First-principles data

Mg2ZrSnO6 (P4/mmm) | AM05 | mean atomic volume: 13.3 Å^3/atom
TbCoIn2Ga2 (Cmcm) | PBE | unit-cell parameter a: 4.361 Å | unit-cell edge length b: 16.13 Å | c-axis length: 6.865 Å
ordered Cd0.5Hg0.5S (R3m), +0.5% uniaxial strain along [11-20] | PBE (remark: without LO-TO splitting) | highest Γ-point phonon frequency: 273 cm^-1
NaLiS (P63/mmc) | PBE (remark: doubtful) | hole eff. mass (directional harmonic avg.): 0.778 m_e
Y3Hf3CoHg2 (Amm2) | r2SCAN | average DOS within approximately ±0.2 eV of the Fermi level: 1.155 states/eV per atom
ordered W0.25Mo0.75S0.75Se1.25 (P3m1), -3% biaxial strain in the (0001) plane | PBE+D3(BJ) | unit-cell parameter a: 3.133 Å | c-axis length: 25.27 Å | ρ: 7.446 g/cm³ | avg. NN distance r_NN: 2.449 Å | distance from selenium to the closest atom in its first coordination shell: 2.502 Å | d_max from Se to its first coordination shell: 2.520 Å
Ir2Cu (Fm-3m) | PBEsol | average DOS within approximately ±0.2 eV of the Fermi level: 1.460 states/eV per atom | average electron speed at the Fermi level: 3.556 10⁵ m/s
NbVN2 (P3m1) | PET-OMat-S (machine-learned potential) | elastic stiffness c44: 29.47 GPa | ν_H: 0.433 | polycrystalline P-wave velocity: 6.618 km/s | transverse acoustic velocity v_T in polycrystalline form: 2.270 km/s | Debye temperature from elastic wave velocities: 333.9 K